{"formula": "Tm6GaSb2", "sg": "P-62m", "xc": "DFT (r2SCAN)", "density ρ [g/cm³]": 9.34, "energy relative to competing phases [meV atom⁻¹]": 23, "DOS at E_F [per eV per atom]": 0.81}
{"formula": "HfVO4", "sg": "#12", "xc": "DFT (r2SCAN)", "density ρ [g/cm³]": 6.52, "energy relative to competing phases [meV atom⁻¹]": 82, "energy of cohesion [eV per atom]": 6.87}
{"formula": "Cu5CdSi8O20(OH)4", "sg": "#1", "xc": "r2SCAN+U+rVV10", "density ρ [g/cm³]": 3.78, "energy relative to competing phases [meV atom⁻¹]": 24}
{"formula": "Sc4B2N3", "sg": "#164", "xc": "DFT (r2SCAN)", "density ρ [g/cm³]": 4.11, "energy relative to competing phases [meV atom⁻¹]": 28, "energy of cohesion [eV per atom]": 6.49, "DOS at E_F [per eV per atom]": 0.13}
{"formula": "CaLaInSnO6", "sg": "#7", "xc": "DFT (r2SCAN)", "density ρ [g/cm³]": 6.36, "energy relative to competing phases [meV atom⁻¹]": 16, "energy of cohesion [eV per atom]": 5.52}
{"formula": "double perovskite Ba2ScNbO6", "xc": "DFT (r2SCAN)", "density ρ [g/cm³]": 6.04, "energy relative to competing phases [meV atom⁻¹]": -88, "energy of cohesion [eV per atom]": 6.58}
{"formula": "ScBO", "sg": "#164", "xc": "r2SCAN+rVV10", "density ρ [g/cm³]": 3.34, "energy of cohesion [eV per atom]": 6.61, "DOS at E_F [per eV per atom]": 0.092}
{"formula": "Fe2MnSi", "sg": "P42/mmc", "xc": "DFT (r2SCAN)", "density ρ [g/cm³]": 6.91, "energy relative to competing phases [meV atom⁻¹]": 118, "energy of cohesion [eV per atom]": 4.45, "DOS at E_F [per eV per atom]": 0.72}
{"formula": "YOCl", "sg": "#59", "xc": "DFT (r2SCAN)", "density ρ [g/cm³]": 3.44, "energy relative to competing phases [meV atom⁻¹]": 70, "energy of cohesion [eV per atom]": 6.12}
{"formula": "BaNiO2", "sg": "Cmcm", "xc": "DFT (r2SCAN)", "density ρ [g/cm³]": 6.04, "energy relative to competing phases [meV atom⁻¹]": -80, "energy of cohesion [eV per atom]": 5.16}
{"formula": "SrSi8As3", "sg": "#12", "xc": "DFT (r2SCAN)", "density ρ [g/cm³]": 3.26, "energy relative to competing phases [meV atom⁻¹]": 109, "energy of cohesion [eV per atom]": 4.16, "DOS at E_F [per eV per atom]": 0.27}
{"formula": "NaHf4N5", "sg": "R-3m", "xc": "DFT (r2SCAN)", "density ρ [g/cm³]": 11.00, "energy relative to competing phases [meV atom⁻¹]": 22, "energy of cohesion [eV per atom]": 6.79, "DOS at E_F [per eV per atom]": 0.13}
{"formula": "Al4BiSb3", "sg": "I-42m", "xc": "r2SCAN+rVV10", "density ρ [g/cm³]": 4.75, "energy relative to competing phases [meV atom⁻¹]": 8, "energy of cohesion [eV per atom]": 3.41}
{"formula": "Ti2TaO2N", "sg": "#12", "xc": "DFT (r2SCAN)", "density ρ [g/cm³]": 7.97, "energy relative to competing phases [meV atom⁻¹]": 185, "energy of cohesion [eV per atom]": 6.82, "DOS at E_F [per eV per atom]": 0.12}
{"formula": "GaAlS3", "sg": "#164", "xc": "r2SCAN+rVV10", "density ρ [g/cm³]": 3.21, "energy relative to competing phases [meV atom⁻¹]": 25, "energy of cohesion [eV per atom]": 4.22}
{"formula": "BiZn6InSn4O6", "sg": "#6", "xc": "r2SCAN+rVV10", "density ρ [g/cm³]": 6.97, "energy relative to competing phases [meV atom⁻¹]": 138, "energy of cohesion [eV per atom]": 3.55, "DOS at E_F [per eV per atom]": 0.20}
{"formula": "Cs2MgI2Cl2", "sg": "#139", "xc": "DFT (r2SCAN)", "density ρ [g/cm³]": 3.89, "energy relative to competing phases [meV atom⁻¹]": 27, "energy of cohesion [eV per atom]": 3.09}
{"formula": "Ta3S4", "sg": "P63/m", "xc": "DFT (r2SCAN)", "density ρ [g/cm³]": 8.30, "energy relative to competing phases [meV atom⁻¹]": 22, "energy of cohesion [eV per atom]": 6.24, "DOS at E_F [per eV per atom]": 0.44}
{"formula": "Ta2HgC", "sg": "#194", "xc": "r2SCAN+rVV10", "density ρ [g/cm³]": 15.65, "energy relative to competing phases [meV atom⁻¹]": 108, "energy of cohesion [eV per atom]": 6.71, "DOS at E_F [per eV per atom]": 0.30}
{"formula": "CaLu5Sc5SiO18", "sg": "#26", "xc": "r2SCAN0", "density ρ [g/cm³]": 6.44}
{"formula": "Y5ZnSb3", "sg": "#193", "xc": "r2SCAN+rVV10", "density ρ [g/cm³]": 6.34, "energy relative to competing phases [meV atom⁻¹]": 61, "energy of cohesion [eV per atom]": 4.53, "DOS at E_F [per eV per atom]": 0.74}
{"formula": "P4S10", "sg": "#2", "xc": "r2SCAN+D4", "density ρ [g/cm³]": 2.08, "energy relative to competing phases [meV atom⁻¹]": -8, "experiment": "density 2.09 g/cm³ (P4S10)"}
{"formula": "Ca2AgSi2", "sg": "#12", "xc": "DFT (r2SCAN)", "density ρ [g/cm³]": 3.68, "energy relative to competing phases [meV atom⁻¹]": 12, "energy of cohesion [eV per atom]": 3.78, "DOS at E_F [per eV per atom]": 0.31}
{"formula": "Zr6Cu17Al7", "sg": "#225", "xc": "DFT (r2SCAN)", "density ρ [g/cm³]": 7.01, "energy relative to competing phases [meV atom⁻¹]": 24, "energy of cohesion [eV per atom]": 4.54, "DOS at E_F [per eV per atom]": 0.59}